Simulation summary

formula	symmetry	system	method	result
ScTiN2	C2/m, monoclinic	spin-orbit: if heavy	isotropic Eliashberg theory in r2SCAN	T_c (isotropic Migdal–Eliashberg) 1.3 K
RaZn2O3	Immm, orthorhombic	(001) surface	r2SCAN meta-GGA	surface energy per unit area 0.90 J/m2
PbVO3	P4mm	temperature: 300, mass of: Pb, mass: 50.9	Boltzmann equation in r2SCAN+U, with Pb's mass set to 50.9	mean relative phonon linewidth at 300 K (BTE, r2SCAN+U, one element's mass changed) 1.60 %; fraction of κ_L due to wave-like tunneling at 300 K from the r2SCAN+U Boltzmann transport equation with one element's atomic mass altered 2.00 %; 4ph share of the total scattering rate of heat-carrying phonons at 300 K (r2SCAN+U phonon BTE, mass substitution on one element) 6.0 %; κ-weighted median phonon MFP at 300 K with mass substitution on one element (Boltzmann transport, r2SCAN with Hubbard U) 34.3 nm
ZrPd6Cu	P4/mmm	(100) surface	r2SCAN meta-GGA	surface energy per unit area 1.70 J/m2